compound	symmetry	case	theory	near-Fermi-level density of states (DOS, window half-width ≈ 0.4 eV) [states/eV per atom]
TaWN2	P-6m2	C substituting for N, 1 in 18	PBEsol	0.371
elemental silver	-	point defect Pd_Ag, on 1 of 27 sublattice sites	WC	0.336
Ba2TaZrO6	P4/mmm	-	LDA	0.181
Nb2TaCN2	I4mm	P substituting for N (next to 2 Nb and 4 Ta), 1 in 10	optB88-vdW	0.395